crystal; symmetry; system; theory; remark; result
(110) face of GaAs with no preadsorbed species; -; "etch step *GaBr + Br2(g) → *GaBr-Br + Br (on 1 As), where Br is shared with Ga (Br2 splitting its Br-Br bond; once the site has reacted with 1 Br2), 1.35 nm² surface cell"; RPBE//r²SCAN+rVV10; "not checked against measurements; a barrierless path may exist; a higher saddle may lie on the way; a lower path may exist; the molecule first splits at other atoms; the saddle covers only a later part of the step; the saddle covers only part of the step"; E_a (reverse) 0.28 eV
Ni2Al3; P-3m1; He trapped at a vacancy of Al, the lowest of the inequivalent Al sites, He next to 5 Ni and 3 Al; r2SCAN; -; "Bader charge on He -0.10 e; V_Bader(He) 6.2 Å^3"
amorphous Ga-Zn oxide (Ga:Zn = 5:1); -; "O atom (bonded to 3 Ga; 3.92 Å from the defect) at an O vacancy holding one H (charge -1; as H on metal; the missing O was bonded to 3 Ga and 1 Zn; nearest metals Ga at 1.6 Å, Ga at 1.7 Å, Ga at 2.3 Å, Zn at 2.6 Å and Ga at 3.4 Å)"; LAK on r²SCAN geometries; "such values missed their lab check; a learned potential made the glass; metals trap two of the electrons"; ¹⁷O quadrupole coupling constant (C_Q) 4.71 MHz
the reaction cyclo[CH2CH2CH2CH2CH]* → cyclo[CH2CH2CH2CHCH]* + H* on Pt(111); -; -; r²SCAN+rVV10//rev-vdW-DF2; not checked against measurements; reaction energy with each species adsorbed separately -0.58 eV
Si(100)-(2×1), with one NH2 and one H on each dimer, and every NH2 on the same side of the row; -; etch step (*Si)2(*SiH)Si(NH2) + HF(g) + HF(g) → (*Si)2(*SiH)SiF + HF(g) + NH3(g) (HF replacing NH2, with a second HF as the proton's relay), 1.18 nm² cell; HSE06-D3(BJ)//r²SCAN+rVV10; not checked against measurements; "total adsorption energy of the two co-adsorbed reactants (negative for exothermic adsorption) -1.55 eV; energy of reaction for infinitely separated reactants and products -0.74 eV; E(adsorbed products) − E(separated reactants) -1.31 eV; total desorption energy of the two gaseous products 0.57 eV"
elementary step (CH3)3CNH2(ad) → (CH3)3CNH(ad) + H(ad) on acac-modified Mo(110) (ligand density 2.3 nm⁻²); -; 1.75 nm² cell, acac: acetylacetonate; rev-vdW-DF2; "the layer has a lower arrangement that the search missed; the barrier may be too high, as the path starts above the reactants' lowest state"; "length of the breaking N-H bond in the transition state 1.41 Å; modulus of the imaginary harmonic frequency of the transition structure on a rigid slab 1313 1/cm; q_ads(TS), net Bader charge -0.32 e; change in forward activation energy on including zero-point energy -0.20 eV"
amorphous In-Ga-Zn-O (In:Ga:Zn = 1:2:1); -; "In atom (bonded to 5 O; 2.63 Å from the defect) at interstitial H (charge -1; as a hydroxyl; nearest metals In at 2.6 Å, In at 2.6 Å, Ga at 2.7 Å, Ga at 2.8 Å and Ga at 3.0 Å)"; r2SCAN; "not checked against measurements; a learned potential made the glass; metals trap two of the electrons, and in HSE06 such forms are almost never as stable as charge +1; includes a lasting rearrangement of the glass; without the cell's charged background, about 0.2 eV higher per unit of positive charge; with the core hole its sign may differ"; "initial-state indium 1s core-electron binding energy minus its mean value in the film without defects -0.07 eV; initial-state chemical shift of the In 1s XPS binding energy from the same atom's defect-free value 0.26 eV"
a-InGaZnO4; -; "O atom (bonded to 1 Ga and 3 Zn; 2.44 Å from the defect) at an O vacancy with one H 2.4 Å away (charge -1; as H on metal; the missing O was bonded to 3 In and 1 Ga; the metals nearest to the vacant site are Ga at 1.4 Å, In at 1.9 Å, In at 2.1 Å, In at 2.5 Å and Ga at 3.4 Å)"; LAK on r²SCAN geometries; "such values missed their lab check; a learned potential made the glass; it may ionize in a larger cell; metals trap two of the electrons, and in HSE06 such forms are almost never as stable as charge +1"; ¹⁷O quadrupole coupling constant (C_Q) -3.15 MHz
Mo_Zn-doped MgZnO2 (Pmc21) at 6.25% site fraction, 1.3×10²¹ Mo/cm³; -; ordered alloy, periodic array of neutral dopants, at the undoped r2SCAN lattice, site symmetry 1; r2SCAN; "not checked against measurements; another form is close in energy, and other methods may prefer it"; "mean Mo nearest-neighbour bond length 2.119 Å; minimum nearest-neighbor bond length d_min of Mo 2.014 Å; maximum Mo–ligand bond length 2.291 Å; Mo off-center displacement 0.35 Å; M_tot per dopant 3.93 μ_B; mean nearest-neighbour distance at the substitution site in the pristine host 1.982 Å"
amorphous In-Ga-Zn oxide (In:Ga:Zn = 1:1:2); -; "O atom (bonded to 3 In and 1 Zn; 3.97 Å from the defect) at interstitial H (charge -1; as H on metal; nearest metals Ga at 1.7 Å, In at 1.9 Å, Zn at 2.8 Å, Zn at 2.9 Å and Zn at 3.2 Å)"; r2SCAN; "such values missed their lab check; a learned potential made the glass; usually not the lowest form at this charge"; "¹⁷O quadrupole coupling constant (C_Q) -1.87 MHz; EFG asymmetry parameter η 0.81"
amorphous gallium zinc oxide with an atomic Ga:Zn ratio of 2:1; -; "Zn atom (bonded to 4 O; 3.03 Å from the defect) at an O vacancy (charge +2; the missing O was bonded to 3 Ga and 1 Zn; nearest metals Ga at 2.4 Å, Ga at 2.4 Å, Ga at 2.5 Å, Zn at 2.7 Å and Zn at 3.0 Å)"; r2SCAN; "not checked against measurements; a learned potential made the glass; includes a lasting rearrangement of the glass; without the cell's charged background, about 0.2 eV higher per unit of positive charge; with the core hole its sign may differ"; "initial-state zinc 1s core-electron binding energy minus its mean value in the film without defects 0.00 eV; initial-state chemical shift of the Zn 1s XPS binding energy from the same atom's defect-free value 0.11 eV"
AlF3; -; recoiling F atom, α-AlF3 structure, bonded to 2 Al, 176-atom cell at 0 K, kicked along [-0.81 -0.19 1 0.1], 79° from pointing at a bonded neighbour, on a line that passes 0.8 Å from the F atom 3.3 Å ahead, one trajectory after a recoil of 35.7 eV; r²SCAN molecular dynamics; -; "excess potential energy over the defect-free crystal at t = 2.95 fs 1.19 eV; excess potential energy over the defect-free crystal at t = 4.14 fs 2.24 eV; excess potential energy over the defect-free crystal at t = 5.94 fs 4.43 eV; excess potential energy over the defect-free crystal at t = 9.07 fs 9.08 eV; excess potential energy over the defect-free crystal at t = 13.95 fs 17.62 eV; excess potential energy over the defect-free crystal at t = 20.49 fs 15.99 eV"